Simulation summary

## N(CH3)2 adsorbed on Al-terminated Al3Ti(110) precovered with 11.4 C per nm², 1.4 nm² cell
RPBE//rev-vdW-DF2 results
remark: the same calculation in rev-vdW-DF2 missed its lab check on clean surfaces; the surface itself rearranges; an adsorbed state may be short-lived; may include a further rebuilding of the surface
E_form (ref. CH4(g), NH3(g), H2(g)): 0.67 eV
adsorption energy penalty vs. the clean surface (positive = weaker binding): -1.11 eV

## substitutional H on an O site in amorphous indium magnesium oxide (In/Mg = 5/1), mean over sites, Fermi level at the conduction band minimum, against ½O2 and ½H2
r2SCAN meta-GGA results
remark: a learned potential made the glass; not checked against measurements; only 6 of 12 sites gave a value; some of its traps are shallow in r2SCAN, and may ionise in a larger cell
formation energy at charge -1: 5.11 eV

## Hf on Si's site near the interface of monoclinic HfO2(001) on amorphous SiO2, 0.9 Å into the amorphous SiO2 from interface 2, at a site bonded to 4 O, Fermi level at the VBM of monoclinic HfO2, against hcp Hf and Si
HSE06 hybrid DFT results
remark: one site in one model; a hybrid's energy for a metal is a doubtful reference; not checked against measurements
formation energy of the defect with charge q = 0: -1.53 eV
formation energy of the defect with charge q = -1: 4.05 eV
formation energy of the defect with charge q = -2: 10.31 eV

## SiH2I adsorbed on Si-terminated CoSi2(111) precovered with 2.7 Me-amd per nm², 1.49 nm² cell, Me-amd: N,N'-dimethylacetamidinate
rev-vdW-DF2 results
remark: this method missed its lab check on clean surfaces; an adsorbed state may be short-lived; the layer has a lower arrangement that the search missed
E_form (ref. SiH4(g), HI(g), H2(g)): -1.98 eV

## interstitial oxygen close to the interface of a-HfO2 on 1L WS2, 0.1 Å into the monolayer WS2 from interface 1, bonded to 1 S at charge 0, bonded to 1 H + 1 Hf at charge -2, Fermi level at the VBM of monolayer WS2, against O2 molecules
HSE06+D3(BJ) results
remark: one site in one model; not checked against measurements
formation energy of the defect with charge q = 0: -0.70 eV

## OH adsorbate on Ni2Al3(10-11), Al-terminated
RPBE//rev-vdW-DF2 results
remark: the same calculation in rev-vdW-DF2 missed its lab check
formation energy referenced to gas-phase H2O and H2: -1.53 eV

## atomic nitrogen adsorbed on the Ru(0001) surface with 2.5 preadsorbed acetylacetonate ligands per nm², 1.59 nm² cell, acac: acetylacetonate
optB88-vdW//rev-vdW-DF2 results
remark: the same calculation in rev-vdW-DF2 missed its lab check on clean surfaces
formation energy referenced to gas-phase NH3 and H2: -0.26 eV

## CHCHCCCHCHCCH adsorbed on Rh(100)
rev-vdW-DF2 results
remark: this method missed its lab check
formation energy referenced to gas-phase CH4 and H2: 6.97 eV

## O interstitial near the amorphous Al2O3/amorphous InGa3Zn2O8 interface, 0.2 Å into the amorphous Al2O3 from interface 1, bonded to 1 Ga + 1 O at charge +1, bonded to 2 Ga + 1 Zn at charge -2, Fermi level at the VBM of amorphous InGa3Zn2O8, against O2 molecules
r2SCAN meta-GGA results
remark: one site in one model; its depth differs with its charge; not checked against measurements
formation energy of the defect with charge q = -1: 2.01 eV
formation energy of the defect with charge q = -2: 3.04 eV

## Si-terminated PtSi(011) (axes b < a < c) precovered with 2.5 H per nm² with one more adsorbed H atom, 1.58 nm² surface supercell
r2SCAN+rVV10//rev-vdW-DF2 results
remark: the same calculation in rev-vdW-DF2 missed its lab check on clean surfaces
formation energy E_f with respect to gaseous H2: -0.81 eV
adsorption energy penalty vs. the clean surface (positive = weaker binding): 0.01 eV

## interstitial Cl in amorphous Ga-Zn oxide (Ga:Zn = 1:2), mean over sites, Fermi level at the conduction band minimum, against ½Cl2
r2SCAN meta-GGA results
remark: a learned potential made the glass; not checked against measurements
formation energy at charge -1: -1.67 eV

## O vacancy near the interface of nitrided SiO2 on 4H-SiC(11-20), 4.6 Å into the amorphous SiO2 from interface 1, at a site bonded to 2 Si, Fermi level at the VBM of 4H-SiC, against O2 molecules
HSE06 hybrid DFT results
remark: one site in one model; not checked against measurements
formation energy of the defect with charge q = +2: 5.31 eV
formation energy of the defect with charge q = +1: 6.52 eV
formation energy of the defect with charge q = 0: 5.29 eV

## MoH2(cyclo[CCHCHCHCH])Cp adsorbed on Mo/Si-terminated tetragonal MoSi2(110)
r2SCAN+rVV10//rev-vdW-DF2 results
remark: the same calculation in rev-vdW-DF2 missed its lab check; an adsorbate's ring lies on the surface, and has nearly left its metal
formation energy relative to Mo(s), CH4(g) and H2(g): 9.78 eV

## nitrogen on the oxygen site near the interface of SiO2 on polar-face Al0.25Ga0.75N, 1.2 Å into the amorphous SiO2 from interface 2, the N face, (000-1), of Al0.25Ga0.75N against SiO2, at a site bonded to 2 Si, Fermi level at the VBM of Al0.25Ga0.75N, against N2 molecules and O2 molecules
HISS results
remark: one site in one model; includes a wider rearrangement of the stack; not converged with the cell's size; not checked against measurements
formation energy of the defect with charge q = +3: 0.56 eV
formation energy of the defect with charge q = +2: 0.16 eV
formation energy of the defect with charge q = +1: 1.04 eV

## atomic H adsorbed on Ru/Si-terminated CsCl-type RuSi(110) precovered with 6.2 CO per nm², 0.97 nm² surface supercell
rev-vdW-DF2 results
remark: this method missed its lab check on clean surfaces
formation energy E_f with respect to gaseous H2: -0.20 eV
adsorption energy penalty vs. the clean surface (positive = weaker binding): 0.03 eV

## Ru(PF3)4 adsorbed on Al/Ru-terminated RuAl(110)
optB88-vdW//rev-vdW-DF2 results
remark: the same calculation in rev-vdW-DF2 missed its lab check; some starts fell apart, so it may be short-lived
formation energy (reference phases: Ru(s), HF(g), PH3(g), H2(g)): -10.71 eV